ZrSeS₂ (space group #6)
functional: r²SCAN+D3(BJ)
avg. interlayer spacing: 9.172 angstrom

Mg₂ZnCl₆ (space group #12)
functional: PBE+D3(BJ)
avg. interlayer spacing: 5.824 angstrom

SnSSe (space group #8)
functional: PBE+D3(BJ)
avg. interlayer spacing: 5.927 angstrom

NbWTe₄ (space group #8)
functional: rVV10
avg. interlayer spacing: 6.967 angstrom

TiSn₂Se₆ (space group #12)
functional: PBE+D3(BJ)
avg. interlayer spacing: 5.790 angstrom

NbSnS₃Se (space group #8)
functional: r²SCAN+D3(BJ)
avg. interlayer spacing: 5.861 angstrom

MgHgI₄ (space group #11)
functional: PBE+D3(BJ)
avg. interlayer spacing: 6.320 angstrom

PdNb₂S₃Se₃ (space group #8)
functional: PBE+D3(BJ)
avg. interlayer spacing: 5.898 angstrom

HfZrS₆ (space group #6)
functional: PBE+D3(BJ)
avg. interlayer spacing: 8.816 angstrom

In4Ga2Se5S (space group Cm)
functional: PBE+D3(BJ)
avg. interlayer spacing: 8.135 angstrom

HfSSe (space group #11)
functional: r²SCAN+D3(BJ)
avg. interlayer spacing: 6.085 angstrom

AlNbTe₄ (space group #10)
functional: PBE+D3(BJ)
avg. interlayer spacing: 6.292 angstrom

Fe₂NiSe₃ (space group #11)
functional: rev-vdW-DF2
remark: doubtful
avg. interlayer spacing: 5.456 angstrom

Mo₂SeS₃ (space group #8)
functional: PBE+D3(BJ)
avg. interlayer spacing: 6.134 angstrom

SnCuO2 (space group P4mm), sheet, 3 layers
functional: PBE+D3(BJ)
remark: doubtful
avg. interlayer spacing: 4.325 angstrom

In₂SeS (space group #8)
functional: PBE+D3(BJ)
avg. interlayer spacing: 8.163 angstrom